DFT results

Task: estimate the HSE06 hybrid DFT result for an O vacancy near the interface of orthorhombic HfO2(100) on amorphous SiO2 (3.0 Å into the orthorhombic HfO2 from interface 2, at a site bonded to 4 Hf) (remark: one site in one model; a metastable level; the defect moves or rebonds away from this site; a nearby site is lower; a lower state of another sort isn't counted; this method missed its lab check).
Answer: transition level above valence band of orthorhombic HfO2 (+2/+1) 4.57 eV, transition level below conduction band of orthorhombic HfO2 (+2/+1) 1.46 eV, transition level above valence band of amorphous SiO2 (+2/+1) 4.98 eV and transition level below conduction band of amorphous SiO2 (+2/+1) 2.49 eV